Computed values

DFT-LDA gives Pt substituting for Ga in rock-salt GaN in Fm-3m (1 in 27) (remark: doubtful: it includes the strain energy of another functional's geometry) a ΔE_sub of 2.40 eV. PET-OMat-S (machine-learned potential) predicts that substitutional Ag on the Pt site (Ag(Pt)) in FeSi-type PtAl (on 1 of 16 sublattice sites) has a ΔE_sub of 1.68 eV. SCAN predicts that substitutional Au on the Ag site (Au(Ag)) (10-fold site) in SrAgO₂ in C2/m (on 1 of 6 sublattice sites) (remark: doubtful: it includes the strain energy of another functional's geometry) has a ΔE_sub of 0.02 eV. r²SCAN+SOC gives substitutional Sn on the Mg site (Sn(Mg)) in Mg₂Pt₉Ag in P4/mmm (on 1 of 8 sublattice sites) (remark: doubtful: it includes the strain energy of another functional's geometry) a ΔE_sub of 1.16 eV. r²SCAN+SOC predicts that substitutional Cd on the Bi site (Cd(Bi)) in Hf₆VBi₂ in P31m (on 1 of 6 sublattice sites) (remark: doubtful: it includes the strain energy of another functional's geometry) has a ΔE_sub of 0.72 eV. HSE06 hybrid DFT predicts that substitutional Rh on the Si site (Rh(Si)) in cubic calcium metasilicate perovskite in Pm3̄m (on 1 of 8 sublattice sites) (remark: doubtful: it includes the strain energy of another functional's geometry) has a ΔE_sub of 7.55 eV. PET-MAD-S 1.6 (machine-learned potential) gives Au substituting for Ag in Mo7Ag in C2/m (1 in 4) a ΔE_sub of -0.81 eV. vdW-DF2 gives substitutional Al on the In site (Al(In)) (4-fold site) in brownmillerite barium indate (on 1 of 8 sublattice sites) (remark: doubtful: it includes the strain energy of another functional's geometry) a ΔE_sub of -4.38 eV. DFT (PBEsol) gives substitutional Hf on the Sc site (Hf(Sc)) (3-fold site) in Sc₃P in Pnma (on 1 of 24 sublattice sites) a ΔE_sub of 0.18 eV. HSE06 hybrid DFT gives substitutional Pt on the vanadium site (Pt(V)) in L12 VCo₃ (on 1 of 8 sublattice sites) a ΔE_sub of 2.89 eV. DFT-LDA predicts that substitutional P on the As site (P(As)) in a sheet of SnAsTe₃ (on 1 of 7 sublattice sites) (remark: doubtful: it includes the strain energy of another functional's geometry) has a ΔE_sub of 0.96 eV. optB88-vdW gives substitutional Cd on the Li site (Cd(Li)) in NaLiPo in P4/nmm (on 1 of 8 sublattice sites) (remark: doubtful: it includes the strain energy of another functional's geometry) a ΔE_sub of 2.09 eV. DFT (PBEsol) predicts that Ge substituting for Sb in Hf2CSb in R-3m (1 in 7) has a ΔE_sub of -0.13 eV. DFT-LDA gives substitutional Bi on the Te site (Bi(Te)) (site 1 of 5) in Zn₇Se₂Te₅ in Cm (on 1 of 15 sublattice sites) (remark: doubtful: it includes the strain energy of another functional's geometry) a ΔE_sub of 1.84 eV. PET-OMAD-S (machine-learned potential) predicts that substitutional Al on the Ge site (Al(Ge)) in V₆IrGe in Pm3̄ (on 1 of 4 sublattice sites) has a ΔE_sub of 0.82 eV. r²SCAN+SOC predicts that substitutional Pb on the Ca site (Pb(Ca)) in CaYSc₂Se₄ in P2/m (on 1 of 4 sublattice sites) (remark: doubtful: it includes the strain energy of another functional's geometry) has a ΔE_sub of 4.22 eV.